* tetragonal Gd2ZnBi4 in P-4m2, No. 115: r2SCAN+rVV10 volume 28.3 Å³ per atom
* tetragonal copper(I) orthovanadate in I-42m, No. 121: r2SCAN meta-GGA energy of formation -1.34 eV per atom
* triclinic Ag2HgSnSe3S in P1, No. 1: r2SCAN+rVV10 density 6.38 g/cm³, energy above competing phases 15 meV/atom, cohesive energy 2.99 eV/atom
* 1T-TiS2 in P-3m1: r2SCAN+rVV10 barrier to sliding 3.29 meV/Å², barrier to sliding, at the harder gap if there are two 3.29 meV/Å²
* hexagonal Y4TlInSe2 in P-6m2, No. 187: r2SCAN meta-GGA volume 26.9 Å³ per atom
* Ti2CdN in P63/mmc, (10-12) surface: r2SCAN meta-GGA surface energy 1.92 J/m²
* orthorhombic Ti40Ga10PN20 in Amm2, No. 38, without spin polarization: r2SCAN meta-GGA volume 12.5 Å³ per atom
* NaBiSe2 in R-3m: HSE06 hybrid DFT calculated band gap 1.69 eV
* TiTa2Mo in Immm: r2SCAN meta-GGA elongation of the equilibrium shape 1.02, flatness of the equilibrium shape 1.04, share of the equilibrium shape on its main form of face 38 %, mean surface energy of the equilibrium shape 2.576 J/m², formation energy of a 5 nm particle 0.276 eV per atom, sphericity of the equilibrium shape 0.96
* tetragonal Nb5ZnSb2 in I4/mcm, No. 140, (110) surface: r2SCAN meta-GGA work function 4.30 eV
* cubic Sc3MgIr4 in Im-3m, No. 229, face: (1 1 0): r2SCAN, with faces that a learned potential relaxed and DFT didn't formation energy of a 5 nm particle, from slabs that a learned potential relaxed and DFT didn't -0.641 eV per atom
* Pb3TiO5 in Pmmn: r2SCAN meta-GGA volume 16.8 Å³ per atom